Calculated properties

Task: estimate the GGA-PBEsol result for Mg4GeSnO8 in P3m1.
Answer: formation enthalpy -2.28 eV atom⁻¹

Task: estimate the GGA-PBE result for HfNbTi2O8 in Pmmm (-1% biaxial strain in the (100) plane).
Answer: first-shell Hf bond distance (max.) 2.058 Å and lattice strain perpendicular to the (100) planes 0.759 %

Q: What does GGA-PBE give for BeZn3O4 in Cm?
A: The lattice parameter a is 11.52 Å, the unit-cell parameter b is 3.125 Å, the c-axis lattice parameter is 5.453 Å, the density is 5.120 g/cm³, the average nearest-neighbor distance ⟨d$_{NN}$⟩ is 1.827 Å and the β angle of the conventional unit cell is 117.2 degrees.

Task: estimate the vdW-DF-C09 result for PbCdSSe in R3m.
Answer: electron effective mass 0.21 m_e

Q: What does PET-MAD-S 1.6 (machine-learned potential) give for the Ag-Cu-Sn compound Ag$_2$CuSn in Pmn2$_1$ (-1.5% biaxial (001) strain at constant perpendicular cell length)?
A: The strain energy is 5.064 meV atom⁻¹ and the avg. in-plane stress (+ = tension) is -3.260 GPa.

Task: estimate the GGA-PBEsol result for NbTi$_3$Si$_2$Ge$_2$ in Pmmm (-1% strain applied along the [001] axis).
Answer: volume per atom 15.2 Å^3/atom

Task: estimate the GGA-PBEsol result for tetragonal WSi$_2$ (+1% strain applied along the [001] axis).
Answer: lattice parameter a 3.198 Å, c-axis lattice parameter 7.898 Å, density 9.866 g/cm³, average nearest-neighbor distance ⟨d$_{NN}$⟩ 2.612 Å, shortest center-to-vertex distance in the Si coordination polyhedron 2.612 Å and first-shell Si bond distance (max.) 2.643 Å
Experiment gives unstrained WSi2 (tetragonal, I4/mmm) a = 3.212, c = 7.88 Å and a density of 9.87 g/cm³ (theoretical density).

Q: What does DFT-LDA give for Mg3As2 in Pn-3m (+0.8% biaxial strain in the (001) plane)?
A: The theoretical direct band gap is 0.724 eV.
Experimentally, unstrained Mg3As2 (cubic, Ia-3) has a band gap of 2.6 eV.

Q: What does r2SCAN+D3(BJ) give for W$_4$S$_3$Se$_5$ in P3m1?
A: The electron effective mass is 0.41 m_e.

Q: What does DFT-LDA give for a 2D sheet of GeTaVS$_6$?
A: The lattice parameter a is 5.892 Å, the average nearest-neighbor distance ⟨d$_{NN}$⟩ is 2.360 Å, the separation of the outermost nuclei along the surface normal is 2.741 Å, the shortest center-to-vertex distance in the Ge coordination polyhedron is 2.419 Å and the first-shell Ge bond distance (max.) is 2.419 Å.

Task: estimate the optB88-vdW result for TiSeTe in P$\bar{6}$m2.
Answer: formation enthalpy -0.85 eV atom⁻¹

Q: What does HSE06@PBE give for CdAg$_6$Cl$_8$ (cadmium silver chloride) in I4/mmm (using the MgAg$_6$Cl$_8$ cell parameters)?
A: The theoretical direct band gap is 2.530 eV.